Task: estimate the HSE06 result for the V_O× defect (next to 1 Co and 2 Mn) in a sheet of Mn₂CoO₆ (27-atom cell) (remark: not the ground state; doubtful: the cell's symmetry or starting geometry may have kept it from a lower structure).
Answer: valence band maximum below the vacuum level 8.68 eV

Task: estimate the LDA result for the V_Se× defect in Sc₄Sb₃Se (Pmm2, orthorhombic) (32-atom cell, from the pure elements) (remark: doubtful: it includes the strain energy of another functional's geometry).
Answer: E_f 4.84 eV

Task: estimate the HSE06 result for the (010) surface of Mg2HgSe3 (Cc) (6.4 Å film).
Answer: theoretical E_gap 2.81 eV

Q: What does SevenNet-0 (machine-learned potential) give for the Ga_In× defect (next to 4 Sb) in In₄GaAs₂Sb₃ (I4̄m2, tetragonal) (30-atom cell, from the pure elements)?
A: The E_f is -0.10 eV.

Task: estimate the r²SCAN result for La substituting for Sr in Sr2Ag4ZnSn3 (C222) (1 in 6).
Answer: density of states N(E) averaged over approximately EF ± 0.4 eV 0.430 states/eV per atom

Q: What does r²SCAN give for the Sn_Ga defect (site 2 of 2) in Sr₅Ga₂Bi (I4/mcm, tetragonal) (25% Sn)?
A: The density of states N(E) averaged over approximately EF ± 0.4 eV is 0.689 states/eV per atom.

Task: estimate the HSE06 result for a (110)-oriented surface of B2 ThSe (20.4 Å film).
Answer: work function φ 2.26 eV

Task: estimate the AM05 result for a neutral In vacancy (site 5 of 6) in In2PSb (P3m1) (36-atom cell) (remark: doubtful).
Answer: net spin magnetisation per cell 0.001 Bohr magnetons and largest local spin magnetic moment μ_spin 0.000 Bohr magnetons